{"compound": "TiAl3", "space_group": "I4/mmm", "system": "boron interstitial (B(i)), another low site, B next to 4 Al and 2 Ti, 1.91 Å from the nearest ideal Ti site", "method": "PBEsol on rescaled r²SCAN geometries", "remark": "not checked against measurements", "ΔE without ZPE vs. the lowest-energy r2SCAN site (B next to 5 Al and 1 Ti) [eV]": -0.06}
{"compound": "NiAl", "space_group": "Pm-3m", "system": "oxygen interstitial (O(i)), another low site, O next to 2 Al and 4 Ni, 1.43 Å from the nearest ideal Al site", "method": "RPBE on rescaled r²SCAN geometries", "remark": "not checked against measurements", "ΔE without ZPE vs. the lowest-energy r2SCAN site (O next to 2 Al and 2 Ni) [eV]": 0.06}